First-principles data

Calculations on CsGd$_2$CuTe$_4$ [C2/m] with DFT-r2SCAN yield an E(lowest collinear) − E(spin spiral) of 0.0 meV per magnetic atom, a deviation from collinearity of the nearest mutually rotated spins in the spin spiral of 0.00 deg and a spin-spiral rotation angle per unit length of 0 ° per nm.